1. orthorhombic Al5NbTi6 [Cmmm], under biaxial strain of +1.6% in the (010) plane: r2SCAN atomic volume 16.6 A^3/atom
2. tetragonal Cu5SiSn [P4/mmm], ε_[110] = -1%, uniaxial: r2SCAN DOS near E_F (about ±0.2 eV) 0.278 states/eV per atom, ΔE vs. the undeformed cell 0.399 meV atom⁻¹, stress along the uniaxial loading direction (positive for tension) -0.918 GPa